First-principles data

clean (100) surface of TiN, surface N atom (bonded to 5 Ti, and to Zr of the adsorbate; 0.1 Å above the adsorbate-free surface's top heavy atom) beside the adsorbed product of the step Zr(NEtMe)4 → Zr(NEtMe)3* + NEtMe*, coverage = 0.86/nm2 | PBEsol ΔSCF on r2SCAN+rVV10 geometries (remark: its lab check passed, but had no case like this; the product may have lower forms) | N 1s binding energy (referenced to the Fermi level, calibrated to one measured line): 397.64 eV | N 1s binding energy shift relative to the substrate peak: 0.20 eV
GaAl3P4 (space group P-43m), Ni_Ga, alloy with an ordered atomic arrangement | r2SCAN with HSE06 band edges (remark: a charge may not be stable; this method missed its lab check) | minimum stable charge q_min: -2 e
a-SiO2 slab with a surface OH concentration of 4.1 per nm², reaction (O)2Zr(C5H5)(NMe2)* + H2O → (O)2Zr(C5H5)(OH)* + HNMe2 (co-reactant's ligand exchange; following O-H* + ZrCp(NMe2)3 → O-Zr(C5H5)(NMe2)2* + HNMe2 and then O-H* + O-Zr(C5H5)(NMe2)2* → (O)2Zr(C5H5)(NMe2)* + HNMe2; the grafted Zr is bonded to two O of the surface), periodic cell with a 1.45 nm² cross section | transition-state theory on r2SCAN+rVV10 (remark: this method missed its lab check on barriers; a higher saddle may lie on the way; one patch of a glass that a learned potential made; the reference surface relaxed to a lower form) | lg(k/s⁻¹) for passage over the barrier from the adsorbed state at 300 °C: 6.4 | lg(k/s⁻¹) for passage over the barrier from the adsorbed state at 400 °C: 7.0
hafnium silicate (HfSiO4) (space group I4_1/amd), Hf-site vanadium, overall spin moment 2 μB when the defect charge is -1, 3 μB when it is -2 | DFT-HSE06 (remark: such values missed their lab check) | FWHM at 0 K of the luminescence from hole capture by a centre of charge -2: 0.53 eV